Formula  Space group  System  Method  Remark  Mean Fermi velocity [×10⁵ m/s]
ScOs3B4  #63  r²SCAN meta-GGA geometry, axes labelled b, c, a from longest to shortest  LAK  -  4.45
Pt5P2  C2/c  r2SCAN structure, axes b < c < a  r2SCAN + SOC  -  3.83
NbRh3  #194  r²SCAN geometry  PBEsol  -  5.25
BaCu8P4  #87  r²SCAN geometry  LAK  -  4.86
CaCdSn  #189  r²SCAN geometry  HSE06  its Fermi surface is small, so slight doping could change this greatly  4.17
Hf2PdSb3  #115  r²SCAN geometry  HSE06  -  7.38
Zr5AlSn3  #193  r²SCAN geometry  r2SCAN  -  3.43
H-phase Ti2CS  -  r²SCAN geometry  LAK  -  4.49
NbBe12  #139  r²SCAN geometry  r2SCAN  -  7.24
CaZnPb  P63/mmc  r2SCAN structure  LAK  -  6.51
Li2IrIn  #216  r²SCAN geometry  PBEsol  -  8.41
NiP (nickel monophosphide)  #61  r²SCAN meta-GGA geometry, axes labelled b, c, a from longest to shortest  HSE06  -  4.73
BaAu2In2  #62  after r2SCAN structural relaxation, unit cell with b < a < c  LAK  -  5.18
Hf2Au  #139  r²SCAN geometry  LAK  -  6.89
orthorhombic molybdenum nickel boride  -  crystal structure from r²SCAN, cell edges a, b, c in order of increasing length  LAK  -  4.01
BaPtSb  #187  r²SCAN geometry  LAK  without dispersion, so weakly bound layers or chains may lie too far apart  6.91